DFT results

adsorbate-free Rh (111) facet, surface Rh atom (bonded to H and 9 Rh, and to Al of the adsorbate; 0.1 Å above the adsorbate-free surface's top heavy atom; one of 3 alike) beside intact adsorbed AlH3(NMe3), adsorption density 1.01 nm⁻² by PBEsol ΔSCF on r2SCAN+rVV10 geometries (remark: its lab check passed, but had no case like this; partly dissociated, with a bond stretched by over 18%) → BE(Rh 3d5/2) relative to the Fermi edge with single-line experimental calibration 307.21 eV, ΔEB(Rh 3d5/2) relative to the substrate line -0.01 eV